Within DFT (r2SCAN), Hf2Mn3Ge4 (Fmmm) is found to have an enthalpy of formation of -0.35 eV/atom. intermetallic CaMn4In8 (#139) was studied in DFT (r2SCAN), where its enthalpy of formation equals -0.15 eV/atom.